Simulation summary

Within r²SCAN+rVV10, HfVO4 in Cmmm (+0.8% uniaxial strain along [100]) is found to have a highest spin magnetic moment among all atomic sites of 1.013 μB.
Within WC, rhombohedral Ni3MgO4 in R-3m is found to have a highest spin magnetic moment among all atomic sites of 1.288 μB.